DFT results

With PET-MAD-S 1.6 (machine-learned potential), we obtain for La4ZnIn (space group P4/mmm) a C44 of 21.77 GPa, a polycrystalline Poisson's ratio ν (Hill average) of 0.314, a polycrystalline P-wave velocity of 2.313 km/s, a transverse wave speed c_T in a polycrystalline solid of 1.204 km/s and an elastic-constant Debye temperature T_D of 127.3 K.

Calculations on Mg8In (space group I4/mmm) with PET-OMat-S (machine-learned potential) yield a C44 of 17.22 GPa, a polycrystalline Poisson's ratio ν (Hill average) of 0.319, a polycrystalline P-wave velocity of 4.674 km/s, a transverse wave speed c_T in a polycrystalline solid of 2.409 km/s and an elastic-constant Debye temperature T_D of 283.3 K.

With PET-OMat-S (machine-learned potential), we obtain for eta-Ti3N2 (space group R-3m) a C44 of 58.68 GPa, a polycrystalline Poisson's ratio ν (Hill average) of 0.298, a polycrystalline P-wave velocity of 7.830 km/s, a transverse wave speed c_T in a polycrystalline solid of 4.201 km/s and an elastic-constant Debye temperature T_D of 621.7 K.

Calculations on Ta2PtCu3 (space group R-3m) with EAM (force field) yield a C44 of 48.17 GPa, a polycrystalline Poisson's ratio ν (Hill average) of 0.357, a polycrystalline P-wave velocity of 4.020 km/s, a transverse wave speed c_T in a polycrystalline solid of 1.895 km/s and an elastic-constant Debye temperature T_D of 263.5 K.

With SevenNet-l3i5 (machine-learned potential), we obtain for Na4OCl2 (space group I4/mmm) a C44 of 13.04 GPa, a polycrystalline Poisson's ratio ν (Hill average) of 0.260, a polycrystalline P-wave velocity of 4.785 km/s, a transverse wave speed c_T in a polycrystalline solid of 2.724 km/s and an elastic-constant Debye temperature T_D of 328.9 K.

With PBEsol, we obtain for MgYPd2 (space group Fm-3m) a C44 of 30.02 GPa, a polycrystalline Poisson's ratio ν (Hill average) of 0.384, a polycrystalline P-wave velocity of 4.259 km/s, a transverse wave speed c_T in a polycrystalline solid of 1.850 km/s and an elastic-constant Debye temperature T_D of 235.4 K.

Calculations on Ta2VRh (space group P4/mmm) with PET-OMat-S (machine-learned potential) yield a C44 of 79.87 GPa, a polycrystalline Poisson's ratio ν (Hill average) of 0.346, a polycrystalline P-wave velocity of 4.781 km/s, a transverse wave speed c_T in a polycrystalline solid of 2.320 km/s and an elastic-constant Debye temperature T_D of 308.5 K.

With SevenNet-l3i5 (machine-learned potential), we obtain for La6Zn4AlSi (space group I4/mmm) a C44 of 31.03 GPa, a polycrystalline Poisson's ratio ν (Hill average) of 0.348, a polycrystalline P-wave velocity of 3.481 km/s, a transverse wave speed c_T in a polycrystalline solid of 1.681 km/s and an elastic-constant Debye temperature T_D of 188.7 K.

With PET-OMat-S (machine-learned potential), we obtain for La2PtMgN (space group P4/mmm) a C44 of 40.97 GPa, a polycrystalline Poisson's ratio ν (Hill average) of 0.292, a polycrystalline P-wave velocity of 4.125 km/s, a transverse wave speed c_T in a polycrystalline solid of 2.235 km/s and an elastic-constant Debye temperature T_D of 266.5 K.

Calculations on Nb5VCN5 (space group P3m1) with PET-OMat-S (machine-learned potential) yield a C44 of 173.4 GPa, a polycrystalline Poisson's ratio ν (Hill average) of 0.236, a polycrystalline P-wave velocity of 8.586 km/s, a transverse wave speed c_T in a polycrystalline solid of 5.047 km/s and an elastic-constant Debye temperature T_D of 752.8 K.

With MACE-MPA-0 (machine-learned potential), we obtain for MgAg2TiS4 (space group I-4) a C44 of 20.45 GPa, a polycrystalline Poisson's ratio ν (Hill average) of 0.364, a polycrystalline P-wave velocity of 4.281 km/s, a transverse wave speed c_T in a polycrystalline solid of 1.976 km/s and an elastic-constant Debye temperature T_D of 231.3 K.

With PET-OMAD-S+D3(BJ) (machine-learned potential), we obtain for ordered Mg0.25Hg0.25Zn0.5S (space group P-4m2) a C44 of 30.91 GPa, a polycrystalline Poisson's ratio ν (Hill average) of 0.359, a polycrystalline P-wave velocity of 4.571 km/s, a transverse wave speed c_T in a polycrystalline solid of 2.146 km/s and an elastic-constant Debye temperature T_D of 261.4 K.

Calculations on Y2ScAlO6 (space group R-3) with PET-OMat-S (machine-learned potential) yield a C44 of 63.16 GPa, a polycrystalline Poisson's ratio ν (Hill average) of 0.267, a polycrystalline P-wave velocity of 7.088 km/s, a transverse wave speed c_T in a polycrystalline solid of 3.998 km/s and an elastic-constant Debye temperature T_D of 584.0 K.

Calculations on Ta3W2Mo (space group P3m1) with PET-MAD-S 1.6 (machine-learned potential) yield a C44 of 67.55 GPa, a polycrystalline Poisson's ratio ν (Hill average) of 0.327, a polycrystalline P-wave velocity of 4.101 km/s, a transverse wave speed c_T in a polycrystalline solid of 2.080 km/s and an elastic-constant Debye temperature T_D of 270.9 K.

With PET-OMat-S (machine-learned potential), we obtain for Mg3TiPd4 (space group P4/mmm) a C44 of 56.87 GPa and a polycrystalline Poisson's ratio ν (Hill average) of 0.367.

With PET-OMat-S (machine-learned potential), we obtain for AgHg2GaS4 (space group I-42m) a C44 of 25.04 GPa, a polycrystalline Poisson's ratio ν (Hill average) of 0.351, a polycrystalline P-wave velocity of 3.596 km/s, a transverse wave speed c_T in a polycrystalline solid of 1.725 km/s and an elastic-constant Debye temperature T_D of 198.8 K.